First-principles data

r2SCAN on HSE06 geometries run on InP, point defect Pt(In), charge +1, spin 1, about Cs symmetry, nucleus: In with 4 P at 2.55 to 2.60 Å, 4.15 Å from the atom with the most spin, mean of 2 alike (remark: the ground state is unsure) finished: local spin population from Voronoi analysis = 0.019 electrons
PBEsol on HSE06 geometries run on ordered Hf0.5Zr0.5O2 (Pc), point defect Pt(Hf), polar orthorhombic phase, Hf and Zr in alternate (001) planes, charge -1, spin 1/2, about C1 symmetry, nucleus: Pt with 5 O at 2.02 to 2.20 Å, part of the defect and with the most spin finished: local spin population from Voronoi analysis = 0.593 electrons
r2SCAN on HSE06 geometries run on zinc-blende SiGe (F-43m), Au on Si's site, an ordered alloy, charge +1, spin 1, about C1 symmetry, nucleus: Ge with 3 Si at 2.38 to 2.42 Å and 1 Au at 2.50 Å, 2.5 Å from the atom with the most spin (remark: the ground state is unsure) finished: local spin population from Voronoi analysis = 0.174 electrons
r2SCAN on HSE06 geometries run on 3C-SiC, point defect Mn(Si), 3C polytype, charge -1, spin 2, about Cs symmetry, nucleus: C with 3 Si at 1.83 to 1.86 Å and 1 Mn at 2.01 Å, 2.01 Å from the atom with the most spin finished: local spin population from Voronoi analysis = -0.018 electrons
PBEsol on HSE06 geometries run on Si, (Pt(Si) + Li(i)) complex, charge -1, spin 1, about Cs symmetry, nucleus: Si with 4 Si at 2.35 to 2.37 Å, 3.72 Å from the atom with the most spin, mean of 2 alike (remark: the ground state is unsure; sensitive to the k-mesh) finished: local spin population from Voronoi analysis = 0.033 electrons
r2SCAN on HSE06 geometries run on baddeleyite-type HfO2, (F(O) + Sc(Hf)) complex, charge -1, spin 1/2, on the O site with 3 Hf at a mean 2.08 Å, about C1 symmetry, nucleus: Hf with 7 O at 2.05 to 2.24 Å, 3.39 Å from the atom with the most spin finished: local spin population from Voronoi analysis = 0.033 electrons
r2SCAN on HSE06 geometries run on zinc-blende GaAs (F-43m), S on As's site next to interstitial H, charge +1, spin 1/2, about C3v symmetry, nucleus: Ga with 4 As at 2.44 to 2.45 Å, 6.78 Å from the atom with the most spin, mean of 3 alike (remark: this charge is never the stable one) finished: local spin population from Voronoi analysis = 0.015 electrons
r2SCAN on HSE06 geometries run on C (Fd-3m), vacancy of C next to a vacancy of C, charge -1, spin 1/2, about Cs symmetry, nucleus: C with 3 C at 1.50 Å, with the most spin, mean of 2 alike (remark: may be spin-contaminated) finished: local spin population from Voronoi analysis = 0.506 electrons